DFT-r2SCAN run on SmBi2O4Cl (P4/mmm) (remark: doubtful: the cell isn't fully relaxed) finished: net magnetization = 0.62 μB/atom
DFT-r2SCAN run on Ta2MnFeRu4 (I4/mmm) finished: net magnetization = 1.09 μB/atom
DFT-PBEsol run on Ce3CrN (Pm-3m) finished: net magnetization = 0.41 μB/atom
HISS run on TiAu2Zn (P4/mmm), lattice fixed to that of ScAu2Zn finished: net magnetization = 0.32 μB/atom
TASK run on BaMoF6 (R-3) finished: net magnetization = 0.25 μB/atom
HLE16 run on AgNi2AlO4 (I-42m) finished: net magnetization = 0.50 μB/atom
OFR2 run on Zn5NiO6 (C2/m), shear strain of +4.5% between the [100] and [010] directions finished: net magnetization = 0.17 μB/atom
DFT-r2SCAN run on CaCrMnP2 (I-4m2), -3% biaxial strain parallel to (100) finished: net magnetization = 0.84 μB/atom
DFT-PBEsol run on Mn3ZnC (Pm-3m), +2.4% biaxial strain parallel to (110) finished: net magnetization = 1.29 μB/atom [lab value: unstrained Mn3ZnC (cubic perovskite, Pm-3m): saturation moment per atom 0.942 μB (ferromagnetic cubic phase, extrapolated from 231 K)]
DFT-HSE06 run on PdFeOTe (P4/nmm), -1.5% uniaxial strain along [110], other dimensions held (remark: doubtful: it relaxed to a cell whose proportions differ from the given one's by over 8%) finished: net magnetization = 1.12 μB/atom
LDA (VWN) run on Pd4Ni (I4/mmm) finished: net magnetization = 0.36 μB/atom
DFT-HSE06 run on Mg2V3O8 (P6_3mc) finished: net magnetization = 0.23 μB/atom